Within HSE, CdIn2Se4 (I422) is found to have a calculated bandgap of 0.00 eV. As measured, CdIn2Se4 (α, P-42m) has a band gap of 1.55 eV (indirect, photoconductivity).

Within WC, LiCaAs (P6_3/mmc) is found to have an E_form of -1.04 eV per atom.